W2TaC2N (Amm2, no. 38), treated as non-magnetic
functional: r²SCAN
average volume per atom: 11 Å³/atom

Mo2AgO6 (Pm, no. 6)
functional: r²SCAN
magnetization M: 0.0 μB per atom

HfCs12SiTe2F16 (R-3m, no. 166)
functional: r²SCAN+rVV10
modulus of rigidity: 13 GPa
modulus of elasticity in tension: 33 GPa

VTiO4 (C222_1, no. 20)
functional: HSE06
theoretical minimum direct band gap: 2.21 eV
theoretical density: 4.05 g/cc
formation energy with respect to competing phases: 29 meV/atom

Ti3TaSi4 (Pm)
functional: r²SCAN
average volume per atom: 15 Å³/atom

SnW3V2 (I4/mmm, no. 139)
functional: r²SCAN
maximum atomic magnetic moment μ_max: 0.53 μB
saturation magnetic polarisation J_s: 0.00 T
absolute spin polarisation at the Fermi level: 0.00 %
energy by which FM order is favored over the best competing order: -4 meV per magnetic atom

Sn2K2O3 (Pmmn, no. 59)
functional: r²SCAN+rVV10
modulus of rigidity: 22 GPa
modulus of elasticity in tension: 54 GPa

Si4O7S2 (C2/c)
functional: r²SCAN
bulk modulus B_0: 28 GPa

TiSc2CO2(10-13) (P6_3/mmc, no. 194)
functional: r²SCAN
E_surf: 1.5 J/m²

Pt3Hf10B17 (Amm2, no. 38)
functional: r²SCAN
magnetization M: 0.0 μB per atom

Pd2SiSe4(110) (I422, no. 97), slab: large
functional: the study of adsorption in HSE06 (starting from r²SCAN's structures)
HSE06 adsorption energy of CO: -1.18 eV

BaLa4Y3Sb3Te5 (P4/mmm)
functional: r²SCAN+rVV10
modulus of rigidity: 31 GPa
modulus of elasticity in tension: 79 GPa